We ran r2SCAN on amorphous Zn0.7In0.17Mg0.13O1.08 (remark: a learned potential made the glass) and found that its static dielectric constant is 11.7.
When amorphous As17Ge15Sb5Te63 is calculated with r2SCAN (remark: a learned potential made the glass), the static dielectric constant is 26.4.
We ran r2SCAN on amorphous Ga0.2Si0.34Te0.3Se0.16 (remark: a learned potential made the glass) and found that its static dielectric constant is 12.5.
We ran r2SCAN on amorphous As29Ge29Se42 (remark: a learned potential made the glass) and found that its static dielectric constant is 13.9.
When amorphous B0.46Na0.28Si0.26O1.35 is calculated with r2SCAN (remark: a learned potential made the glass), the static dielectric constant is 5.17.
When amorphous In0.52Si0.3Zn0.18O1.56 is calculated with r2SCAN (remark: a learned potential made the glass), the static dielectric constant is 10.9.
When amorphous In0.49Ga0.34Sn0.17Ox is calculated with r2SCAN (remark: a learned potential made the glass), the static dielectric constant is 14.0.
We ran r2SCAN on amorphous C40H40Si20 at 2.053 g/cm³ (remark: a learned potential made the glass) and found that its static dielectric constant is 6.16.